Simulation summary

crystal & symmetry & theory & remark & result \\
\hline
SnCd3SeTe3 & No. 160 & DFT-PBEsol & - & volume 35 Å³/atom \\
Ga2Al2N2AsSb & No. 25 & DFT-HSE06 & - & density of states within about 0.4 eV of the Fermi level 0.118 states/eV per atom; highest zone-centre vibration of the computed cell 801.8 cm⁻¹ \\
Ca4As2ClI & No. 166 & DFT-r2SCAN & - & mean electron mass 0.46 m_e \\
Nb6Pt3CuNi2 & C2/m & r2SCAN+SOC & - & density of states within about 0.4 eV of the Fermi level 0.655 states/eV per atom \\
ZrOTe & P4/nmm & LAK & - & volume 22 Å³/atom \\
Zn4Te3O & No. 215 & DFT-HSE06 & without LO-TO splitting & top optical phonon 335 cm-1 \\
Ru6WNbSi4 & No. 139 & optB86b-vdW & - & energy of formation -0.5 eV/atom \\
InGaSSe & Pmn21 & vdW-DF2 & doubtful: it relaxed to a cell whose proportions differ from the given one's by over 8% & mean electron mass 0.44 m_e \\